Calculated properties

We ran r²SCAN on HSE06 geometries on the complex formed by a B-on-Si substitution and a missing C atom in 4H-silicon carbide (4H polytype, charge 0, spin 1/2, on the hexagonal site of C and the quasi-cubic site of Si, about Cs symmetry, nucleus: C with 4 Si at 1.87 to 1.88 Å, 1.88 Å from the atom with the most spin) (remark: in a test radical the isotropic part was over 25% off the all-electron value) and found that its A_iso(¹³C) is 17.8 MHz and its axial component b of the carbon-13 hyperfine tensor (A∥ = a + 2b) is 3.63 MHz. We ran PBEsol on HSE06 geometries on Ti on C's site in C [Fd-3m] (charge -1, spin 1/2, about D2d symmetry, nucleus: C with 4 C at 1.52 to 1.54 Å, 5.06 Å from the atom with the most spin, mean of 8 alike) and found that its A_iso(¹³C) is 4.57 MHz, its axial component b of the carbon-13 hyperfine tensor (A∥ = a + 2b) is 0.05 MHz and its integrated spin magnetization in the atom's Voronoi volume is 0.001 electrons.